First-principles data

1. Rb$_{2}$CrH$_{5}$ (P4/mmm), Co substitutional on Cr, site fraction 1/4: rev-vdW-DF2 (remark: not the ground state; doubtful) calculated widest gap near the Fermi level 0.469 eV
2. Hf$_{4}$Se (I$\bar{4}$2d), (100) face, 8.2 Å thick film: HSE06 hybrid DFT density of states within about 0.2 eV of the Fermi level 0.856 states/eV per atom
3. ordered Ba$_{0.5}$Sr$_{0.5}$Mg$_{5}$Ni$_{2}$ (C2/m): r2SCAN meta-GGA density of states within about 0.4 eV of the Fermi level 0.558 states/eV per atom, energy of mixing from BaMg5Ni2 and SrMg5Ni2 in the Immm structure 1.253 meV/atom
4. ordered CdS$_{0.25}$Se$_{0.5}$Te$_{0.25}$ (Amm2): DFT (PBEsol) bulk modulus 51 GPa
5. Mn2TiS4 (C2/m), (110) surface, 9.4 Å film: optB86b-vdW net moment 0.92 μB per atom
6. TiAg$_{4}$ (Immm): r2SCAN meta-GGA volume 17.0 Å³ per atom
7. CuAl8, (100) film, about 8 Å thick ({110} on the underlying cubic axes), with Co for the outermost Al: DFT (PBEsol) work function 4.66 eV
8. CoNiCu$_{3}$ (Cm): PET-OMat-S (machine-learned potential) bulk modulus 165 GPa
9. BaRhIn$_{2}$, slab cut parallel to the (001) plane, film thickness ~8 Å: DFT (PBEsol) lattice constant a 4.465 Å, lattice constant b 11.29 Å, mean distance to the nearest neighbour 2.768 Å, height between the outermost atoms 6.818 Å
10. SnPtS$_{3}$Te (P3m1), N substitutional on S (site 2 of 3), site fraction 1/12: vdW-DF-C09 density of states within about 0.4 eV of the Fermi level 0.356 states/eV per atom
11. Ge$_{2}$Si$_{3}$C$_{3}$ (Pm), In substitutional on Ge (site 2 of 2), site fraction 1/8: r2SCAN+SOC density of states within about 0.4 eV of the Fermi level 0.113 states/eV per atom
12. HfCo$_{2}$B$_{2}$ (I4/mmm), (100) face, 6.8 Å thick film: HSE06 hybrid DFT work function 4.64 eV
13. ScPd14Zn (P4/mmm), neutral Zn-on-Pd antisite (site 3 of 5), 32-atom cell, from the pure elements: r2SCAN meta-GGA defect formation energy -1.21 eV
14. Ge$_{2}$Te$_{3}$ (P$\bar{3}$1m), free-standing 2D crystal, thickness of 2 layers: HSE06 hybrid DFT work function 5.16 eV
15. K$_{2}$BaCuN$_{6}$O$_{12}$ (Fmmm), neutral K vacancy, 44-atom host supercell: HISS calculated gap between filled and empty levels 0.000 eV, net spin moment of the cell 3 μB, largest spin moment on one atom 0.767 μB
16. HgTl2SnI4 (C2/m), (010) surface, 4.6 Å film: HSE12s (remark: doubtful: it includes the strain energy of another functional's geometry) surface energy 0.07 J/m²